{"formula": "tetragonal (P42/nmc) Hf0.5Zr0.5O2 with Sn on 6.25% of the cation sites", "case": "clamped to the polar phase's (111) plane at -2% biaxial strain, in its own lowest orientation, one quasi-random Hf15Zr15Sn2O64 cell", "xc": "r2SCAN+rVV10", "remark": "the tetragonal cell is distorted, and is tetragonal only on average", "effective coordination number of Sn": 5.7, "mean bond length of Sn [Å]": 2.081, "effective coordination number of Hf": 6.3, "mean bond length of Hf [Å]": 2.120, "effective coordination number of Zr": 6.3, "mean bond length of Zr [Å]": 2.132}